Computed values

When Fm-3m MgO(100) on P4/nmm SrTiN2(001) is calculated with r2SCAN+rVV10 with HSE06 band edges, the valence band lineup (film measured from the substrate) is -2.42 eV and the conduction band lineup (film measured from the substrate) is 2.36 eV.
When a rhombohedral LaAlO3(11-20)/cubic InAs(110) junction is calculated with r2SCAN+rVV10 with HSE06 band edges, the valence band lineup (film measured from the substrate) is -2.92 eV and the conduction band lineup (film measured from the substrate) is 2.03 eV.
We ran r2SCAN+rVV10 with HSE06 band edges on F-43m BAs(110) on R-3c Ga2O3(01-12) and found that its valence band lineup (film measured from the substrate) is 4.43 eV and its conduction band lineup (film measured from the substrate) is 1.55 eV.
We ran r2SCAN+rVV10 with HSE06 band edges on a SnSe(100) (Pnma)/cubic InP(110) junction and found that its valence band lineup (film measured from the substrate) is 0.313 eV and its conduction band lineup (film measured from the substrate) is -0.0862 eV.
When a cubic BeSe(100)/orthorhombic PbZrO3(001) junction is calculated with r2SCAN+rVV10 with HSE06 band edges, the valence band lineup (film measured from the substrate) is 1.56 eV and the conduction band lineup (film measured from the substrate) is 1.36 eV.
When an ilmenite-type CaSnO3(01-12)/cubic InAs(110) junction is calculated with r2SCAN+rVV10 with HSE06 band edges, the valence band lineup (film measured from the substrate) is -2.80 eV and the conduction band lineup (film measured from the substrate) is 1.71 eV.
We ran r2SCAN+rVV10 with HSE06 band edges on a cubic Ge(100)/orthorhombic MgB7(010) junction and found that its valence band lineup (film measured from the substrate) is 0.984 eV and its conduction band lineup (film measured from the substrate) is -0.498 eV.
We ran r2SCAN+rVV10 with HSE06 band edges on Pm-3m SrTiO3(100) on P42/ncm AuBr(001) and found that its valence band lineup (film measured from the substrate) is 0.693 eV and its conduction band lineup (film measured from the substrate) is 1.52 eV.
When R-3m RbErS2(10-14) on P63/mmc MoSe2(0001) is calculated with r2SCAN+rVV10 with HSE06 band edges (remark: 4f levels left out), the valence band lineup (film measured from the substrate) is -0.0145 eV and the conduction band lineup (film measured from the substrate) is 1.75 eV.
We ran r2SCAN+rVV10 with HSE06 band edges on Pm-3m KMgH3(110) on C2/m Ga2O3(100) and found that its valence band lineup (film measured from the substrate) is 1.39 eV and its conduction band lineup (film measured from the substrate) is 0.843 eV.
When a cubic Ar(100)/rhombohedral CaPtF6(10-11) junction is calculated with r2SCAN+rVV10 with HSE06 band edges, the valence band lineup (film measured from the substrate) is -2.53 eV and the conduction band lineup (film measured from the substrate) is 3.24 eV.
When a rhombohedral Bi2Te3(0001)/cubic SiGe(110) junction is calculated with r2SCAN+rVV10 with HSE06 band edges, the valence band lineup (film measured from the substrate) is 0.00310 eV and the conduction band lineup (film measured from the substrate) is -0.743 eV.